Computed values

Formula  Symmetry  System  Method  Remark  Result  lab value
AlGaNb6  Pm-3  Pb at the Ga position, sublattice concentration 1/4  r²SCAN+rVV10  -  density of states N(E) averaged over approximately EF ± 0.4 eV 1.151 states/eV per atom  -
Cu4KS3  P4/mmm  neutral native K interstitial, calculated in a cell of 32 atoms  DFT (PBEsol)  doubtful  density of states N(E) averaged over approximately EF ± 0.4 eV 0.336 states/eV per atom  -
Fe3Al  Fm-3m  -  rSCAN  -  density of states N(E) averaged over approximately EF ± 0.4 eV 0.777 states/eV per atom; spin polarization near the Fermi level -55.82 %; maximum spin magnetic moment on a single atom 2.566 Bohr magnetons  ordered moment 1.46 μB (for Fe, Fe II site, average)
TaMoS3Te  P3m1  neutral Ta vacancy, 24-atom cell  optB88-vdW  -  density of states N(E) averaged over approximately EF ± 0.4 eV 0.380 states/eV per atom  -
YNbSe4  P2/m  -  rev-vdW-DF2  -  density of states N(E) averaged over approximately EF ± 0.4 eV 0.254 states/eV per atom  -
CNTi2  R-3m  -  DFT (PBEsol)  -  density of states N(E) averaged over approximately EF ± 0.4 eV 0.312 states/eV per atom  -
NNbTa  P31m  neutral native N interstitial, calculated in a cell of 27 atoms  r2SCAN meta-GGA  -  density of states N(E) averaged over approximately EF ± 0.4 eV 0.418 states/eV per atom  -
CHf5N5Ta  P3m1  -  r2SCAN meta-GGA  -  density of states N(E) averaged over approximately EF ± 0.4 eV 0.271 states/eV per atom  -